Calculated properties

r²SCAN-D4/SMD//B3LYP-D4 gives the aqueous cleavage of the Si-H bond of SiH(GeH3)2-H (a cluster model of SiGe) by NH2O⁻ (3 further explicit waters, etchant at 1 mol/L, associative path) (remark: this method missed its lab check) a G_rel of the reactant complex (RC) at 25 °C, with the infinitely separated reactants set to zero of 26.4 kJ mol⁻¹, a Gibbs free energy change for forming the intermediate adduct from the separated reactants at 25 °C of 3.3 kJ mol⁻¹, a ΔG(TS2) vs. separated reactants (Si-H breaks, 2 H transfers, 25 °C) of 64.9 kJ mol⁻¹ and a product-complex free energy at 25 °C, referenced to the free reactants of -51.2 kJ mol⁻¹.

ωB97M-V/SMD//B3LYP-D4 predicts that the wet-etch step hydrolysing the Ge-H bond of GeH2(SiH3)-H (SiGe cluster model) with water and assisting NH3 (3 further explicit waters, etchant at 1 mol/L, direct path with no adduct) (remark: this method missed its lab check) has a G_rel of the reactant complex (RC) at 25 °C, with the infinitely separated reactants set to zero of 30.5 kJ mol⁻¹, a G(TS) − ΣG(isolated reactants) at 25 °C for Ge–O formation and Ge–H scission with transfer of 2 H of 146.8 kJ mol⁻¹ and a product-complex free energy at 25 °C, referenced to the free reactants of 28.5 kJ mol⁻¹.

DLPNO-CCSD(T)/CBS//B3LYP-D4 plus ωB97M-V/SMD solvation predicts that the aqueous cleavage of the Si-Si bond of Si(OH)3-SiH2CH3 (a cluster model of carbon-doped silicon) by water (3 further explicit waters, in pure water, associative path) (remark: this method missed its lab check) has a G_rel of the reactant complex (RC) at 25 °C, with the infinitely separated reactants set to zero of 13.6 kJ mol⁻¹, a ΔG_TS1 vs. isolated reactants (Si–O bond making plus 3 H transfers, T = 25 °C) of 118.8 kJ mol⁻¹, a Gibbs free energy change for forming the intermediate adduct from the separated reactants at 25 °C of 58.0 kJ mol⁻¹, a G_rel of TS2 (Si–Si scission + 4 H transfers, 25 °C, zero at isolated reactants) of 135.6 kJ mol⁻¹ and a product-complex free energy at 25 °C, referenced to the free reactants of -100.2 kJ mol⁻¹.

ωB97M-V/SMD//B3LYP-D4 predicts that Si–Ge bond cleavage in SiH2(GeH3)-GeH3 (a cluster model of SiGe) by F⁻ in aqueous solution (1 further explicit water, etchant at 1 mol/L, associative path) (remark: this method missed its lab check; with so few waters the separated reactants lie too high, so the etchant seems too reactive) has a G_rel of the reactant complex (RC) at 25 °C, with the infinitely separated reactants set to zero of 27.8 kJ mol⁻¹, a ΔG‡(TS1) vs. separated reactants (Si–F formation, 25 °C) of 29.1 kJ mol⁻¹, a free energy of intermediate 1 (adduct) at 25 °C with respect to the separated reactants of 4.2 kJ mol⁻¹, a Gibbs free energy change at 25 °C from the separated reactants to the second intermediate, with the bond broken and a new group bonded to the central atom of 22.2 kJ mol⁻¹, a relative Gibbs energy of IM3 at 25 °C (bond broken, new group bound to the center, separated reactants = 0) of 24.7 kJ mol⁻¹ and a Gibbs free energy of the fourth transition state (H transfer) relative to the separated reactants at 25 °C of 39.8 kJ mol⁻¹.

PBE0-D3(BJ)/SMD//B3LYP-D4 gives aqueous H2O2 oxidation of the Ge–H bond in the SiGe model cluster Ge(SiH3)(OH)2–H (3 further explicit waters, etchant at 1 mol/L, multistep oxidation) (remark: this method missed its lab check) a G_rel of the reactant complex (RC) at 25 °C, with the infinitely separated reactants set to zero of 14.0 kJ mol⁻¹, a Gibbs free energy change for forming the intermediate adduct from the separated reactants at 25 °C of 80.4 kJ mol⁻¹, a free energy of the second transition state (formation of the H-O bond with cleavage of the Ge-H and O-O bonds) with respect to the isolated reactants at 25 °C of 133.5 kJ mol⁻¹ and a product-complex free energy at 25 °C, referenced to the free reactants of -364.9 kJ mol⁻¹.

PBE0-D3(BJ)/SMD//B3LYP-D4 gives the aqueous oxidation of the Ge-Si bond of Ge(OH)-Si at a corner of a ten-atom cage cut from silicon and capped with H, as on a (111) face, with Si elsewhere (a cluster model of SiGe) by HO2⁻ (3 further explicit waters, etchant at 1 mol/L, multistep oxidation) (remark: this method missed its lab check) a G_rel of the reactant complex (RC) at 25 °C, with the infinitely separated reactants set to zero of 1.4 kJ mol⁻¹, a ΔG‡(TS1) vs. separated reactants (Si–O formation, 25 °C) of 28.5 kJ mol⁻¹, an intermediate Gibbs free energy w.r.t. reactants at infinite separation (unbroken bond, 25 °C) of -1.9 kJ mol⁻¹, a Gibbs energy of the second transition state relative to the separated reactants (Ge-O forms, Ge-Si breaks and O-O breaks, 25 °C) of 27.0 kJ/mol and a product-complex free energy at 25 °C, referenced to the free reactants of -396.6 kJ mol⁻¹.

ωB97M-V/C-PCM//B3LYP-D4 gives the NH3-facilitated splitting of the Si–N linkage of Si(NH2)F2-N(SiH3)2 (a molecular model of silicon nitride) by water in aqueous media (3 further explicit waters, etchant at 1 mol/L, associative path) (remark: this method missed its lab check) a G_rel of the reactant complex (RC) at 25 °C, with the infinitely separated reactants set to zero of 37.0 kJ mol⁻¹, a ΔG‡(TS1) vs. separated reactants (Si–O formation, 25 °C) of 40.8 kJ mol⁻¹, a free energy of intermediate 1 (adduct) at 25 °C with respect to the separated reactants of 34.5 kJ mol⁻¹, a Gibbs free energy change from the separated reactants to the second intermediate, an adduct, at 25 °C of -12.6 kJ mol⁻¹, a ΔG‡ for H transfer via TS3 measured from the separated reactants at 25 °C of -4.2 kJ mol⁻¹ and a Gibbs energy ΔG at 25 °C of the third intermediate (an adduct) referenced to infinitely separated reactants of -14.4 kJ mol⁻¹.

ωB97M-V/SMD//B3LYP-D4 gives aqueous Al-O scission with H3PO4 as the etching species (Al(OH)2(H2O)-OAl(OH)2(H2O) cluster for Al2O3) (3 further explicit waters, etchant at 1 mol/L, a path on which the metal first binds the new group) (remark: this method missed its lab check; includes the metal's uptake of water; the metal may hold too few waters; forms with a further bridge, which can be much lower, were left out) a G_rel of the reactant complex (RC) at 25 °C, with the infinitely separated reactants set to zero of -46.8 kJ mol⁻¹, a ΔG‡(TS1) vs. separated reactants (Al–O formation, 25 °C) of -28.4 kJ mol⁻¹, a free energy at 25 °C of the intermediate with the bond unbroken and a new non-aqua ligand on the metal centre, relative to the isolated reactants of -68.5 kJ mol⁻¹, a G(TS2) − G(separated reactants) for the Al–O bond-breaking step at 25 °C of -15.9 kJ mol⁻¹ and a product-complex free energy at 25 °C, referenced to the free reactants of -60.1 kJ mol⁻¹.